DFT results

According to DFT-r2SCAN, B2AsN (space group I-42d) has a magnetic moment of 0.00 μB/atom.

According to DFT-PBE, NpAs (space group Pm-3m, no. 221) has a magnetic moment of 1.99 μB/atom.